Computed values

Calculations on an arsenic-on-oxygen substitution in alpha-quartz SiO2 (spin state with total moment 1 μB for defect charge +2 and 0 μB for defect charge +1, metastable form of the defect at charge +1) with DD-r²SCAN (remark: it has rearranged away from the named sites; a lower electronic state was found; a lower state was found) yield a ΔQ (+2/+1) of 2.29 amu^½ Å and a maximum displacement of any atom between the q = +2 and q = +1 geometries of 0.15 Å.